Simulation summary

Within DFT (PBE), FeNbO4 (space group Cmmm) is found to have a maximum atom-resolved spin moment of 3.906 μ_B. Within PW91, Sr2CrO4Cl (space group Pbcm) is found to have a maximum atom-resolved spin moment of 0.882 μ_B.